hexagonal Co2 Ga9 Sr1 (space group P6/mmm, #191); r²SCAN; Co 3d orbital occupancy per atom 8.0; band center ε_3d − EF of occupied Co states -2.13 eV; Ga 4s orbital occupancy per atom 1.1; band center ε_4s − EF of occupied Ga states -6.54 eV; Ga 4p orbital occupancy per atom 2.2; band center ε_4p − EF of occupied Ga states -4.00 eV
rhombohedral manganese phosphorus triselenide (space group R-3, #148); r²SCAN+rVV10; Mn 3d orbital occupancy per atom 5.3; manganese 3d band centre (filled states only, valence band top at zero) -2.83 eV; P 3p orbital occupancy per atom 3.0; Se 4p orbital occupancy per atom 4.5; selenium 4p band centre (filled states only, valence band top at zero) -2.88 eV
NdHg (space group Pm-3m); r²SCAN; Nd 5d orbital occupancy per atom 2.5; band center ε_5d − EF of occupied Nd states -1.66 eV; Hg 5d orbital occupancy per atom 9.9; band center ε_5d − EF of occupied Hg states -7.64 eV
trigonal Ba3 Ga2 Hf1 O8 (space group P-3m1, #164); r²SCAN; Ba 5p orbital occupancy per atom 5.9; barium 5p band centre (filled states only, valence band top at zero) -10.83 eV; Ga 4s orbital occupancy per atom 0.5; gallium 4s band centre (filled states only, valence band top at zero) -5.47 eV; Ga 4p orbital occupancy per atom 0.8; gallium 4p band centre (filled states only, valence band top at zero) -3.10 eV
triclinic C17H18O (space group P-1, #2); r²SCAN+rVV10; C 2p orbital occupancy per atom 2.9; carbon 2p band centre (filled states only, valence band top at zero) -4.44 eV; H 1s orbital occupancy per atom 0.7; hydrogen 1s band centre (filled states only, valence band top at zero) -5.10 eV; O 2p orbital occupancy per atom 4.6; oxygen 2p band centre (filled states only, valence band top at zero) -3.51 eV
tetragonal Mn1 Te5 Zn4 (space group I-4, #82); r²SCAN+rVV10; Te 5p orbital occupancy per atom 5.0; tellurium 5p band centre (filled states only, valence band top at zero) -2.40 eV
monoclinic Au1 Sr6 Zn2 (space group C2/m, #12); r²SCAN; Au 5d orbital occupancy per atom 9.9; band center ε_5d − EF of occupied Au states -4.55 eV; Zn 3d orbital occupancy per atom 10; band center ε_3d − EF of occupied Zn states -7.29 eV
La3Al2RhO9 (space group P-3m1); r²SCAN; Rh 4d orbital occupancy per atom 7.2; rhodium 4d band centre (filled states only, valence band top at zero) -2.68 eV; O 2p orbital occupancy per atom 5.0; oxygen 2p band centre (filled states only, valence band top at zero) -3.76 eV
ScVO2(SeO3)2 (space group P21/c); r²SCAN; O 2p orbital occupancy per atom 4.8; oxygen 2p band centre (filled states only, valence band top at zero) -2.57 eV
Pd4AlGe (space group Pmc21); r²SCAN; Pd 4d orbital occupancy per atom 9.3; band center ε_4d − EF of occupied Pd states -3.37 eV; Al 3p orbital occupancy per atom 2.0; band center ε_3p − EF of occupied Al states -3.86 eV; Ge 4s orbital occupancy per atom 1.4; band center ε_4s − EF of occupied Ge states -9.47 eV
orthorhombic Lu3 Os1 (space group Pnma, #62); r²SCAN; Lu 5d orbital occupancy per atom 2.0; band center ε_5d − EF of occupied Lu states -2.03 eV; Lu 4f orbital occupancy per atom 14; band center ε_4f − EF of occupied Lu states -4.84 eV; Os 5d orbital occupancy per atom 7.3; band center ε_5d − EF of occupied Os states -2.26 eV
rhombohedral Ba3 In2 Sn7 (space group R-3m, #166); r²SCAN; Sn 5s orbital occupancy per atom 1.6; band center ε_5s − EF of occupied Sn states -6.93 eV; Sn 5p orbital occupancy per atom 2.8; band center ε_5p − EF of occupied Sn states -2.76 eV